DFT results

We ran GGA-PBEsol on defective TiO2 (structure type α-PbO2) with 1 O missing and 2 Ti substituted by Ga in 16 f.u. (most stable configuration found, fully relaxed cell) (remark: the same calculation in r2SCAN+rVV10 missed its lab check; these methods wrongly put other TiO2 phases below rutile; the α-PbO2-type cell's phonons weren't tested) and found that its energy relative to the rutile phase is 12.7 meV per formula unit.

When anatase TiO2 co-doped with 2 Ta on Ti and 2 N on O sites per 8 formula units (most stable configuration found, fully relaxed cell) is calculated with GGA-PBEsol (remark: the same calculation in r2SCAN+rVV10 missed its lab check; these methods wrongly put other TiO2 phases below rutile), the energy relative to the rutile phase is -83.5 meV per formula unit.